Calculated properties

Fe₂Pd₄CuPt in No. 65, at 4 GPa / v2-sregTM / DOS near E_F (about ±0.2 eV) 0.597 states/eV per atom / DOS spin polarization near E_F -39.73 % / largest local spin magnetic moment μ_spin 3.267 Bohr magnetons
Ti₃Rh₅ in No. 123 / LDA / DOS near E_F (about ±0.2 eV) 0.864 states/eV per atom
WS2 in P63mc / r2SCAN+rVV10 / DOS near E_F (about ±0.2 eV) 0.353 states/eV per atom
Tl₂O₂ClI in No. 25, +2.4% biaxial strain in the (001) plane / LDA / DOS near E_F (about ±0.2 eV) 0.158 states/eV per atom
PtSeTe in No. 164, -0.75% uniaxial strain along [1-100] / rVV10 / DOS near E_F (about ±0.2 eV) 0.416 states/eV per atom / elastic strain energy 0.412 meV/atom / uniaxial normal stress (compression negative) -0.770 GPa
Fe2CoGe in P4/mmm, -1% biaxial strain in the (100) plane / GGA-PBEsol / DOS near E_F (about ±0.2 eV) 0.894 states/eV per atom / average v_F 1.845 10⁵ m/s / DOS spin polarization near E_F -60.46 % / largest local spin magnetic moment μ_spin 2.295 Bohr magnetons / elastic strain energy 0.907 meV/atom / mean in-plane stress σ_∥ (positive = tensile) -1.195 GPa
ordered GeS₁.₅Te₀.₅ in No. 156 / HSE / DOS near E_F (about ±0.2 eV) 0.284 states/eV per atom
CuGaGe in No. 216 / OFR2 / DOS near E_F (about ±0.2 eV) 0.317 states/eV per atom / average v_F 10.90 10⁵ m/s
Nb₃Ru₄Cu in No. 139 / r²SCAN / DOS near E_F (about ±0.2 eV) 0.308 states/eV per atom
ZnSnBi2 in I-42d, +1.5% uniaxial strain along [001], other dimensions held / MS-PBEl / DOS near E_F (about ±0.2 eV) 0.111 states/eV per atom
hexagonal yttrium disilicide, +1.6% uniaxial strain along [0001] / AM05 / DOS near E_F (about ±0.2 eV) 0.578 states/eV per atom / average v_F 7.001 10⁵ m/s
ordered Hf₀.₅Zr₀.₅Hg in No. 99 / r²SCAN / DOS near E_F (about ±0.2 eV) 0.884 states/eV per atom / average v_F 3.732 10⁵ m/s
ZrAuZn₄ in No. 191, +1.6% biaxial strain in the (11-20) plane, other dimensions held / r²SCAN / DOS near E_F (about ±0.2 eV) 0.395 states/eV per atom / elastic strain energy 6.648 meV/atom / mean in-plane stress σ_∥ (positive = tensile) 3.968 GPa
BaAuIn₃ in No. 107, -1% biaxial strain in the (110) plane / r²SCAN / DOS near E_F (about ±0.2 eV) 0.378 states/eV per atom / elastic strain energy 1.453 meV/atom / mean in-plane stress σ_∥ (positive = tensile) -0.890 GPa
Sr₂BaAl in No. 99 / r2SCAN+SOC / DOS near E_F (about ±0.2 eV) 0.763 states/eV per atom
MoIrGeSi in Cmmm / optPBE-vdW / DOS near E_F (about ±0.2 eV) 0.585 states/eV per atom